First-principles data

Compound; Space group; Case; Functional; Remark; Result
SrBiO2Cl; P21/m; (010) surface, 6.3 Å film; hybrid DFT (HSE06); -; "mean distance to the closest neighbouring atom 2.299 Å; slab thickness between the outermost nuclei 4.248 Å; shortest nearest-neighbor distance 2.025 Å"
Mn6Co5Pt; Immm; (001) surface plane, 12.1 Å film; DFT (r2SCAN); -; "mean distance to the closest neighbouring atom 2.476 Å; slab thickness between the outermost nuclei 10.36 Å; shortest nearest-neighbor distance 2.443 Å"
Ca2SF2; -; slab cut parallel to the (11-20) plane, about 10 Å thick (on the ordered crystal's own axes), with Zn for the outermost Ca; DFT (PBEsol); -; "mean distance to the closest neighbouring atom 2.152 Å; thickness d from the bottommost to the topmost atom 8.027 Å; shortest interatomic distance between a substituted site and the remainder of the film 1.887 Å"
Ga5Al7; C2/m; (100) surface, 6.6 Å film; DFT (r2SCAN); -; "mean distance to the closest neighbouring atom 2.823 Å; slab thickness between the outermost nuclei 5.075 Å; shortest nearest-neighbor distance 2.812 Å"
SbP; P-1; two-dimensional crystal, 1 layer; r2SCAN+D3(BJ); -; "mean distance to the closest neighbouring atom 2.388 Å; thickness d from the bottommost to the topmost atom 2.732 Å; lattice parameter a 3.195 Å; b 11.65 Å"
Sr2Sn; Pnma; (001) surface plane, 10.0 Å film; DFT (r2SCAN); -; "mean distance to the closest neighbouring atom 3.322 Å; slab thickness between the outermost nuclei 8.246 Å; shortest nearest-neighbor distance 3.298 Å"
TaSn4S5Se5; Cm; two-dimensional crystal, 1 layer; r2SCAN+D3(BJ); -; "mean distance to the closest neighbouring atom 2.575 Å; thickness d from the bottommost to the topmost atom 3.496 Å; lattice parameter a 3.682 Å; b 32.67 Å"
Cd4SSe2Te; I-42m; (100) surface plane, 12.2 Å film; hybrid DFT (HSE06); -; "mean distance to the closest neighbouring atom 2.550 Å; slab thickness between the outermost nuclei 10.08 Å; shortest nearest-neighbor distance 2.394 Å"
MoCr; Fd-3m; (001) surface plane, 12.0 Å film; DFT (PBEsol); doubtful; "mean distance to the closest neighbouring atom 2.541 Å; slab thickness between the outermost nuclei 10.35 Å; shortest nearest-neighbor distance 2.501 Å"
Nb2Mo; I4/mmm; (001) surface plane, 4.9 Å film; DFT (r2SCAN); -; "mean distance to the closest neighbouring atom 2.693 Å; slab thickness between the outermost nuclei 2.846 Å; shortest nearest-neighbor distance 2.693 Å"
RhIn2; I4/mcm; (101) surface plane, 4.3 Å film; DFT (PBEsol); doubtful: the cells may differ in a second way, such as a distortion that only some of them made, so their differences needn't come from the stated change; "mean distance to the closest neighbouring atom 2.665 Å; slab thickness between the outermost nuclei 2.524 Å; shortest nearest-neighbor distance 2.665 Å"
Ni2HfGe2; I4/mmm; (100) surface plane, 3.8 Å film; DFT (r2SCAN); -; "mean distance to the closest neighbouring atom 2.363 Å; slab thickness between the outermost nuclei 2.666 Å; shortest nearest-neighbor distance 2.280 Å"